At the DFT (PBEsol) level, a (11-20)-oriented FeZrSb surface (space group P63mc) (10.8 Å film) (remark: doubtful) shows a surface energy of 1.73 J/m2.